Computed values

| formula | symmetry | theory | static k value |
|---|---|---|---|
| NaAuF4 | I4/mcm | PBE0 | 5.4 |